With r²SCAN, we obtain for Mg at the Σ11 (113)[1-10] symmetric tilt grain boundary of fcc Rh (one solute atom per 0.84 nm²) (remark: not checked against measurements) a free-surface segregation energy from a substitutional site in bulk Rh (negative if bound) (solute at its most stable site on either fracture surface) of -0.89 eV.